Crystal, Symmetry, Theory, Remark, Result
Ba2BiInSe5, Cmc21, r²SCAN+rVV10, -, incompressibility 41 GPa
NiPd3Sb2, Cmc21, r²SCAN, -, incompressibility 138 GPa
K8NaAg7Bi8Cl40 (20-1), C2, r²SCAN, perhaps lowered by a distortion, surface energy per unit area 0.17 J/m²
Sc4ZrNi2Bi (001), I4/mcm, the study of adsorption in HSE06 (starting from r²SCAN's structures), -, HSE06 adsorption energy of H -1.004 eV; E_ads of CO (HSE06) -3.72 eV; ΔE_ads(H) − ΔE_ads(CO) (HSE06) 2.72 eV
Sn11MoO24, Pmmm, HSE, -, calculated band gap E_g 1.06 eV
CsSb4O6I, P6/mmm, G₀W₀@r²SCAN, -, calculated G0W0 band gap 4.19 eV
Rb2Ga2B2P4O16(OH)2, P-1, r²SCAN, -, formation energy per atom -2.31 eV atom⁻¹
In2V2O7 (20-1), C2/m, r²SCAN+U+rVV10, -, surface energy per unit area 1.05 J/m²
K2Sb4S7, C2/c, "an optimally tuned hybrid (PBE-based, with a spin-orbit correction)", -, calculated optimally tuned hybrid-functional separation between the lowest direct gap and the fundamental gap 0.23 eV
black dioptase (copper(II) metasilicate), -, r²SCAN, -, maximum local magnetic moment 0.67 μ_B; magnetic polarization J 0.00 T; energy change from FM to the most stable non-FM ordering -22 meV per magnetic atom
Ba3CuGa2, C2/c, GGA-PBEsol, -, volume 31.6 A^3/atom
Cu8Ge3 (113), C2/m, r²SCAN, -, workfunction 4.73 eV